First-principles data

Q: What does HSE06 give for Zn3Ti2Se3S4 in P-3, No. 147?
A: The theoretical direct gap E_g^dir is 0.97 eV and the theoretical E_gap with SO coupling is 0.84 eV.